Computed values

Calculations on CaO6WZr (P312, no. 149) with HSE06 (remark: doubtful) yield a directional harmonic mean hole mass ⟨1/mh*⟩⁻¹ of 4.035 m_0.

Calculations on Ag2Al4CuIr (P3m1, no. 156) (+1% biaxial strain in the (0001) plane) with PET-OMat-S (machine-learned potential) yield a volume per atom of 16 Å^3/atom.

Calculations on ReSe2Te4W2 (P3m1, no. 156) with HSE06 (remark: doubtful) yield an electron spin polarization in an energy window around EF of 31.27 % and a largest local spin magnetic moment μ_spin of 0.455 Bohr magnetons.

With PBEsol, we obtain for HgPb3S4 (P-43m, no. 215) a volume per atom of 32 Å^3/atom.

With PBEsol+DMFT, we obtain for CoGaIrZn (F-43m, no. 216) a largest paramagnetic-state d-shell local moment at long times of 0.232 Bohr magnetons, a highest instantaneous on-site magnetic moment of the d electrons of 1.398 Bohr magnetons and a mass enhancement m*/m of 1.425.

Calculations on Al3Cu2IrZr3 (P-62m, no. 189) (at 12 GPa) with r2SCAN yield a unit-cell parameter a of 6.396 Å, a cell length c of 3.983 Å, a mass density of 7.929 g cm⁻³, a mean distance to the closest neighbouring atom of 2.552 Å and an average nearest-neighbor distance at the 15-coordinate Zr site of 3.009 Å.

Calculations on As2Cd2PbSb2Sn (P1, no. 1) with AM05 (remark: doubtful: it includes the strain energy of another functional's geometry) yield a formation energy per atom of 0.0 eV per atom.

Calculations on InPd6Te (P4/mmm, no. 123) (+2% uniaxial strain along [110], other dimensions held) with optB86b-vdW yield a density of electronic states g(E) within roughly 0.2 eV on either side of the Fermi level of 0.537 states/eV per atom.

Calculations on MnNi2 (P21/m) with PBEsol yield a magnetic moment per atom of 0.0 μ_B/atom.

With PBEsol, we obtain for AsIn8P3Sb2 (Pm, no. 6) a compression modulus of 60 GPa.

With vdW-DF-C09, we obtain for C2NiSc (Amm2, no. 38) a calculated band gap of 0.0 eV.

Calculations on Cu2MoPt3 (P4/mmm, no. 123) (+1% biaxial strain in the (001) plane) with PET-OMAD-S (machine-learned potential) yield a volume per atom of 14 Å^3/atom.

Calculations on Au2Pd (C2/m, no. 12) with SG4 (remark: doubtful: it includes the strain energy of another functional's geometry) yield a formation energy per atom of -0.1 eV per atom.

Calculations on Pt3Se (Cmcm, no. 63) with r2SCAN yield a formation energy per atom of 0.1 eV per atom.

Calculations on In2O7Ti2 (C2/m, no. 12) (+2% biaxial strain in the (001) plane) with HSE06 yield a unit-cell parameter a of 6.600 Å, a b-axis length of 9.263 Å, a cell length c of 5.111 Å, a mass density of 4.748 g cm⁻³, a mean distance to the closest neighbouring atom of 1.883 Å and a shortest center-to-vertex distance in the Ti coordination polyhedron of 1.801 Å.

With rVV10, we obtain for C8H2Cl4O4 (C2/m, no. 12) a lowest optical-branch frequency at the BZ center (negative for an imaginary mode) of 42.50 cm⁻¹.

With rVV10, we obtain for C6H5FN2S2 (P21/c, no. 14) (remark: doubtful) a CBM effective mass of 3.20 m_0.

Calculations on TeV (Cmcm, no. 63) (+2.4% uniaxial strain along [100]) with PBEsol (remark: doubtful: the result may have an error that comes from the set-up or the analysis) yield a largest local spin magnetic moment μ_spin of 1.827 Bohr magnetons.

With PBEsol+DMFT, we obtain for Fe3Ni (R-3m, no. 166) a largest paramagnetic-state d-shell local moment at long times of 2.046 Bohr magnetons and a highest instantaneous on-site magnetic moment of the d electrons of 2.485 Bohr magnetons.

Calculations on Ag4AlGa3Se8 (C2, no. 5) (on the lattice of Ag4AlGa3S8) with PBEsol (remark: doubtful: the cells may differ in a second way, such as a distortion that only some of them made, so their differences needn't come from the stated change) yield a calculated band gap of 1.1 eV.

Calculations on Fe3Co3Mn2 (Fmmm) with SevenNet-l3i5 (machine-learned potential) yield a compression modulus of 150 GPa.

Calculations on Al3Mo3NbTi (Pmm2, no. 25) (+4.5% shear strain between [100] and [001]) with r2SCAN yield a density of electronic states g(E) within roughly 0.2 eV on either side of the Fermi level of 0.621 states/eV per atom, a strain energy Es of 13.04 meV/atom and a shear stress σs of 5.860 GPa.

Calculations on GaAlNBi (Pmn21) (+1.2% biaxial strain in the (010) plane) with rev-vdW-DF2 yield a volume per atom of 20 Å^3/atom.

With PBEsol, we obtain for FeO4Y2 (I4/mmm, no. 139) a formation energy per atom of -2.7 eV per atom.